Computed values

1. Co₂NbAl in Cmcm: r2SCAN meta-GGA bulk modulus 192 GPa
2. CoMnSiO4 in Pnma: r²SCAN+U net magnetic moment 0.0 μB/atom
3. Pu2C3-type La₂C₃ (3 3 2): r2SCAN meta-GGA surface energy 1.0 J/m2
4. TaFeGe in Pnma: r2SCAN meta-GGA density 11.79 g/cm³, energy above competing phases -18 meV/atom, cohesive energy 5.78 eV/atom, states at Fermi level 0.44 per eV per atom
5. Sc₃BC₃ in P4/mmm: r²SCAN+rVV10 net magnetic moment 0.0 μB/atom
6. scheelite ThGeO₄: HSE06 hybrid DFT net magnetic moment 0.0 μB/atom
7. Mg2Cr8Pd9Pt4Ag in P4/mmm: r2SCAN meta-GGA net magnetic moment 0.0 μB/atom
8. B2 ThTe: r²SCAN+rVV10 net magnetic moment 0.0 μB/atom
9. Mn₅FeN₂ in Cmmm: r2SCAN meta-GGA density 6.34 g/cm³, cohesive energy 4.12 eV/atom, states at Fermi level 0.46 per eV per atom
10. Ho₄PtTl in F4̄3m: r2SCAN meta-GGA shear modulus 30 GPa, Young's modulus 78 GPa
11. Zn₂In₂Al₇P₉ in Imm2: r²SCAN+rVV10 net magnetic moment 0.0 μB/atom
12. MgNi₂O₄ in Imma: r²SCAN+U density 4.89 g/cm³, energy above competing phases 13 meV/atom